With rev-vdW-DF2, we obtain for NH3* on Ni(111) a shortest bond from adsorbate N to surface Ni of 2.01 Å and a N-H bond length within the adsorbate of 1.02 Å. Calculations on adsorbed CH3CH(OH)CH2NCH2 on the Ni-terminated (100) surface of δ-Ni2Si (axis convention b < a < c) with rev-vdW-DF2 yield a shortest bond from adsorbate N to surface Ni of 1.93 Å, a shortest bond from adsorbate O to surface Ni of 2.10 Å, a longest C-N bond length within the adsorbate of 1.48 Å, a longest C-C bond length within the adsorbate of 1.53 Å and a C-O bond length within the adsorbate of 1.45 Å.